Calculated properties

With HSE06, we obtain for MgHgSiGeP4 (I-4) a ΔH_f of -0.27 eV atom⁻¹.

Calculations on trigonal Hg₅MgSe₄Te₂ (#157) with r2SCAN yield a ΔH_f of -0.41 eV atom⁻¹.